[r2SCAN+rVV10] K2PdBr2Cl2 (space group Pmm2): electron density-of-states effective mass = 1.3 m_e, conduction-band effective DOS at 300 K = 3.7e+19 cm^-3, spacing of the two lowest CBs = 4.45 eV, hole effective mass = 4.2 m_e, hole density-of-states effective mass = 6.7 m_e, effective DOS Nv (T = 300 K) = 4.3e+20 cm^-3
[r2SCAN+rVV10] RbPtPaS3 (space group Cmcm): electron density-of-states effective mass = 15 m_e, conduction-band effective DOS at 300 K = 1.4e+21 cm^-3, spacing of the two lowest CBs = 0.00 eV, hole effective mass = 1.5 m_e, hole density-of-states effective mass = 2.9 m_e, effective DOS Nv (T = 300 K) = 1.2e+20 cm^-3
[r2SCAN+rVV10] RbSr2LaBr8 (space group P2/m): electron density-of-states effective mass = 37 m_e, conduction-band effective DOS at 300 K = 5.5e+21 cm^-3, spacing of the two lowest CBs = 0.03 eV, hole effective mass = 5.8 m_e, hole density-of-states effective mass = 8.0 m_e, effective DOS Nv (T = 300 K) = 5.7e+20 cm^-3
[r2SCAN meta-GGA] scheelite CaWO4: electron density-of-states effective mass = 3.7 m_e, conduction-band effective DOS at 300 K = 1.8e+20 cm^-3, spacing of the two lowest CBs = 0.16 eV, hole effective mass = 3.2 m_e, hole density-of-states effective mass = 6.4 m_e, effective DOS Nv (T = 300 K) = 4.1e+20 cm^-3
[r2SCAN meta-GGA] SrTi4(AsO4)6 (space group R-3): electron density-of-states effective mass = 13 m_e, conduction-band effective DOS at 300 K = 1.2e+21 cm^-3, spacing of the two lowest CBs = 0.00 eV, hole effective mass = 18 m_e, hole density-of-states effective mass = 19 m_e, effective DOS Nv (T = 300 K) = 2.1e+21 cm^-3
[r2SCAN+U] FeAl2O4 (space group I41/amd): electron density-of-states effective mass = 0.78 m_e, conduction-band effective DOS at 300 K = 1.7e+19 cm^-3, energy offset of the next same-spin conduction band = 0.20 eV, hole effective mass = 5.0 m_e, hole density-of-states effective mass = 4.4 m_e, effective DOS Nv (T = 300 K) = 2.4e+20 cm^-3
[r2SCAN+U] LaCoO3 (space group C2/c): electron density-of-states effective mass = 1.4 m_e, conduction-band effective DOS at 300 K = 4e+19 cm^-3, spacing of the two lowest CBs = 0.12 eV, hole effective mass = 3.1 m_e, hole density-of-states effective mass = 4.3 m_e, effective DOS Nv (T = 300 K) = 2.2e+20 cm^-3
[r2SCAN+rVV10] Cs2K5O2Cl3 (space group I4/mmm): electron density-of-states effective mass = 0.45 m_e, conduction-band effective DOS at 300 K = 7.7e+18 cm^-3, spacing of the two lowest CBs = 0.50 eV, hole effective mass = 2.0 m_e, hole density-of-states effective mass = 5.2 m_e, effective DOS Nv (T = 300 K) = 3e+20 cm^-3
[r2SCAN+U] Sr2CoUO6 (space group P21/c): electron density-of-states effective mass = 39 m_e, conduction-band effective DOS at 300 K = 6e+21 cm^-3, energy offset of the next same-spin conduction band = 0.04 eV, hole effective mass = 1.7 m_e, hole density-of-states effective mass = 1.8 m_e, effective DOS Nv (T = 300 K) = 5.9e+19 cm^-3
[r2SCAN+U] La2NiRhO6 (space group P21/c): electron density-of-states effective mass = 14 m_e, conduction-band effective DOS at 300 K = 1.3e+21 cm^-3, energy offset of the next same-spin conduction band = 0.00 eV, hole effective mass = 19 m_e, hole density-of-states effective mass = 12 m_e, effective DOS Nv (T = 300 K) = 1.1e+21 cm^-3
[r2SCAN meta-GGA] perovskite SrCeO3: electron density-of-states effective mass = 45 m_e, conduction-band effective DOS at 300 K = 7.5e+21 cm^-3, spacing of the two lowest CBs = 0.00 eV, hole effective mass = 3.4 m_e, hole density-of-states effective mass = 5.2 m_e, effective DOS Nv (T = 300 K) = 3e+20 cm^-3
[r2SCAN+rVV10] K3Cu3Ta2Se8 (space group C2/c): electron density-of-states effective mass = 4.1 m_e, conduction-band effective DOS at 300 K = 2.1e+20 cm^-3, spacing of the two lowest CBs = 0.00 eV, hole effective mass = 2.4 m_e, hole density-of-states effective mass = 4.5 m_e, effective DOS Nv (T = 300 K) = 2.4e+20 cm^-3
[r2SCAN+U+rVV10] RbKFeCl4 (space group P21): electron density-of-states effective mass = 25 m_e, conduction-band effective DOS at 300 K = 3.2e+21 cm^-3, energy offset of the next same-spin conduction band = 0.28 eV, hole effective mass = 21 m_e, hole density-of-states effective mass = 11 m_e, effective DOS Nv (T = 300 K) = 9.4e+20 cm^-3
[r2SCAN meta-GGA] Ge7Si9 (space group P1): electron density-of-states effective mass = 1.1 m_e, conduction-band effective DOS at 300 K = 2.9e+19 cm^-3, spacing of the two lowest CBs = 0.03 eV, hole effective mass = 0.27 m_e, hole density-of-states effective mass = 0.62 m_e, effective DOS Nv (T = 300 K) = 1.2e+19 cm^-3
[r2SCAN+rVV10] K2Cu2PaTe4 (space group C2/m): electron density-of-states effective mass = 1.3 m_e, conduction-band effective DOS at 300 K = 3.6e+19 cm^-3, energy offset of the next same-spin conduction band = 0.32 eV, hole density-of-states effective mass = 21 m_e, effective DOS Nv (T = 300 K) = 2.3e+21 cm^-3, splitting between the top valence band and the next same-spin band = 0.18 eV
[r2SCAN+rVV10] MgAl2Se2S2 (space group R-3m): electron density-of-states effective mass = 1.3 m_e, conduction-band effective DOS at 300 K = 3.7e+19 cm^-3, spacing of the two lowest CBs = 0.05 eV, hole effective mass = 2.8 m_e, hole density-of-states effective mass = 6.4 m_e, effective DOS Nv (T = 300 K) = 4.1e+20 cm^-3
[r2SCAN+rVV10] CaHfCl6 (space group P-31c): electron density-of-states effective mass = 13 m_e, conduction-band effective DOS at 300 K = 1.1e+21 cm^-3, spacing of the two lowest CBs = 0.00 eV, hole effective mass = 2.0 m_e, hole density-of-states effective mass = 2.8 m_e, effective DOS Nv (T = 300 K) = 1.2e+20 cm^-3
[r2SCAN meta-GGA] Ca3P3N7 (space group P2/c): electron density-of-states effective mass = 1.5 m_e, conduction-band effective DOS at 300 K = 4.4e+19 cm^-3, spacing of the two lowest CBs = 0.58 eV, hole effective mass = 1.6 m_e, hole density-of-states effective mass = 3.4 m_e, effective DOS Nv (T = 300 K) = 1.6e+20 cm^-3
[r2SCAN meta-GGA] Sr2ZnMoO6 (space group C2/m): electron density-of-states effective mass = 2.7 m_e, conduction-band effective DOS at 300 K = 1.1e+20 cm^-3, spacing of the two lowest CBs = 0.41 eV, hole effective mass = 1.0 m_e, hole density-of-states effective mass = 3.6 m_e, effective DOS Nv (T = 300 K) = 1.7e+20 cm^-3
[r2SCAN+rVV10] Cs2Rb2CdAs2 (space group R-3m): electron density-of-states effective mass = 0.29 m_e, conduction-band effective DOS at 300 K = 3.9e+18 cm^-3, spacing of the two lowest CBs = 1.50 eV, hole effective mass = 1.5 m_e, hole density-of-states effective mass = 3.1 m_e, effective DOS Nv (T = 300 K) = 1.4e+20 cm^-3
[r2SCAN+rVV10] NiGeS3 (space group C2/m): electron density-of-states effective mass = 1.3 m_e, conduction-band effective DOS at 300 K = 3.8e+19 cm^-3, spacing of the two lowest CBs = 0.11 eV, hole effective mass = 2.4 m_e, hole density-of-states effective mass = 3.2 m_e, effective DOS Nv (T = 300 K) = 1.5e+20 cm^-3
[r2SCAN meta-GGA] alpha-Li2O: electron density-of-states effective mass = 1.1 m_e, conduction-band effective DOS at 300 K = 3e+19 cm^-3, hole effective mass = 2.2 m_e, hole density-of-states effective mass = 7.1 m_e, effective DOS Nv (T = 300 K) = 4.8e+20 cm^-3, splitting of the top two valence bands = 0.00 eV
[r2SCAN+U] beta-MnTe2O5: electron density-of-states effective mass = 1.2 m_e, conduction-band effective DOS at 300 K = 3.2e+19 cm^-3, energy offset of the next same-spin conduction band = 0.40 eV, hole effective mass = 2.9 m_e, hole density-of-states effective mass = 5.8 m_e, effective DOS Nv (T = 300 K) = 3.5e+20 cm^-3
[r2SCAN+rVV10] Tl2TeI6 (space group P21/c): electron density-of-states effective mass = 1.2 m_e, conduction-band effective DOS at 300 K = 3.4e+19 cm^-3, spacing of the two lowest CBs = 0.00 eV, hole effective mass = 1.4 m_e, hole density-of-states effective mass = 3.3 m_e, effective DOS Nv (T = 300 K) = 1.5e+20 cm^-3